DFT (PBEsol) run on ordered IrPtGe0.5Si1.5 (Pm, monoclinic), As(Si) (site 2 of 3), 8.33% As doping finished: D(E) averaged from about 0.4 eV below to about 0.4 eV above E_F = 0.181 states/eV per atom
LAK run on Z phase (NbCrN), -1.2% biaxial strain in the (001) plane finished: D(E) averaged from about 0.4 eV below to about 0.4 eV above E_F = 0.347 states/eV per atom
DFT (PBEsol) run on ordered Ta0.5Nb0.5As0.5P0.5 (Pmm2, orthorhombic), Ti(Nb) (next to 6 P), 12.5% Ti doping finished: D(E) averaged from about 0.4 eV below to about 0.4 eV above E_F = 0.268 states/eV per atom
r2SCAN+D3(BJ) run on MoTe2 (P2_1/m, monoclinic), neutral V(Mo) (site 1 of 2), 24 atoms per supercell finished: D(E) averaged from about 0.4 eV below to about 0.4 eV above E_F = 0.402 states/eV per atom
DFT (PBEsol) run on ordered Ta0.5Nb0.5C (P-6m2, hexagonal), P(C) (next to 3 Nb and 3 Ta), biaxial ε_∥ = +1.5% on (0001), 25% P finished: D(E) averaged from about 0.4 eV below to about 0.4 eV above E_F = 0.639 states/eV per atom
MS2 run on YAlSi (Cmcm, orthorhombic) finished: D(E) averaged from about 0.4 eV below to about 0.4 eV above E_F = 0.283 states/eV per atom
r2SCAN+SOC run on FeB-type TiB, Sc(Ti), 1 out of 16 finished: D(E) averaged from about 0.4 eV below to about 0.4 eV above E_F = 0.503 states/eV per atom
DFT (PBE) run on C15 TiCo2 (Fd-3m) finished: D(E) averaged from about 0.4 eV below to about 0.4 eV above E_F = 1.388 states/eV per atom
RPBE run on RuWO5 (Pmma, orthorhombic), Nb(W), 1 out of 4 finished: D(E) averaged from about 0.4 eV below to about 0.4 eV above E_F = 0.211 states/eV per atom
DFT (PBE) run on SbAs4 (C2/m) finished: D(E) averaged from about 0.4 eV below to about 0.4 eV above E_F = 0.155 states/eV per atom
DFT (PBEsol) run on millerite (NiS) (R3m), Cu substituting for Ni, 6.67% Cu finished: D(E) averaged from about 0.4 eV below to about 0.4 eV above E_F = 0.523 states/eV per atom
DFT (r2SCAN) run on Ti2ZnSn (Pmmm, orthorhombic), neutral V(Sn), 32 atoms per supercell finished: D(E) averaged from about 0.4 eV below to about 0.4 eV above E_F = 0.776 states/eV per atom
DFT (r2SCAN) run on W4TaMo3 (Pm, monoclinic) finished: D(E) averaged from about 0.4 eV below to about 0.4 eV above E_F = 0.480 states/eV per atom, mixing energy relative to WMo and WTa in the Ama2 structure = -24.83 meV atom⁻¹
DFT (r2SCAN) run on Ge5C (P-1, triclinic), neutral V(Ge) (site 2 of 5), 24 atoms per supercell finished: D(E) averaged from about 0.4 eV below to about 0.4 eV above E_F = 0.209 states/eV per atom
DFT (PBEsol) run on InAlNSb (P3m1, trigonal), neutral In(Sb), 36 atoms per supercell finished: D(E) averaged from about 0.4 eV below to about 0.4 eV above E_F = 0.227 states/eV per atom
DFT (LDA) run on ordered Hf0.5Zr0.5N (P4/mmm, tetragonal) finished: D(E) averaged from about 0.4 eV below to about 0.4 eV above E_F = 0.317 states/eV per atom, isotropic shear modulus μ (Hill approximation) = 174.0 GPa, VRH Young's modulus = 435.6 GPa, Poisson's ratio (Voigt–Reuss–Hill average) = 0.252, longitudinal wave velocity of the polycrystalline aggregate = 6.955 km/s, shear sound speed (polycrystalline) = 4.005 km/s
LAK run on NaFeAs (P4/nmm, tetragonal) (remark: doubtful) finished: D(E) averaged from about 0.4 eV below to about 0.4 eV above E_F = 0.514 states/eV per atom
DFT (PBE) run on Zr2Ni (I4/mcm, tetragonal), neutral V(Ni), 24 atoms per supercell finished: D(E) averaged from about 0.4 eV below to about 0.4 eV above E_F = 1.070 states/eV per atom
DFT (LDA) run on Hf2Ti2C3N (R-3m), P substituting for C (next to 6 Hf), 16.7% P finished: D(E) averaged from about 0.4 eV below to about 0.4 eV above E_F = 0.284 states/eV per atom
r2SCAN+D3(BJ)-ATM run on NbMo3Te8 (Pm, monoclinic) finished: D(E) averaged from about 0.4 eV below to about 0.4 eV above E_F = 0.306 states/eV per atom
DFT (PBEsol) run on ordered Ti0.75Zr0.25Se1.75Te0.25, 2D form finished: D(E) averaged from about 0.4 eV below to about 0.4 eV above E_F = 0.301 states/eV per atom
SCAN run on Mg2PtSi (P6_3/mmc, hexagonal) finished: D(E) averaged from about 0.4 eV below to about 0.4 eV above E_F = 0.216 states/eV per atom
DFT (PBEsol) run on Si7C (C2/m, monoclinic), neutral V(Si) (site 5 of 7), 32 atoms per supercell finished: D(E) averaged from about 0.4 eV below to about 0.4 eV above E_F = 0.168 states/eV per atom
r2SCAN+rVV10 run on TiAs (P6_3/mmc, hexagonal), Pb(As) (site 2 of 2), 1 out of 16 finished: D(E) averaged from about 0.4 eV below to about 0.4 eV above E_F = 0.533 states/eV per atom